Computed values

We ran DFT-r2SCAN on Mg2Rh3In3 (Immm, orthorhombic) and found that its width of the photon-energy range with hyperbolic dispersion is 0.00 eV and its average interband dielectric loss factor ε″ over the 800–2500 nm band is 24.
We ran DFT-r2SCAN on YFe2Co2 (I4/mmm, tetragonal) and found that its unscreened intraband plasma energy is 4.25 eV, its smallest principal Drude plasma energy ħω_p is 4.14 eV, its lowest-energy plasmon is 12.90 eV, its percentage of solar radiation absorbed by an opaque slab is 42 %, its fraction of daylight transmitted by a 10-nm-thick film is 20 % and its width of the photon-energy range with hyperbolic dispersion is 0.00 eV.
When La2SI2 (R-3m, rhombohedral) is calculated with r2SCAN+rVV10, the centroid of the occupied I 5p PDOS (E_F = 0) is -4.15 eV.
When Ba2SrAl2Si2 (Immm, orthorhombic) is calculated with DFT-r2SCAN, the volume is 30.3 Å³ per atom.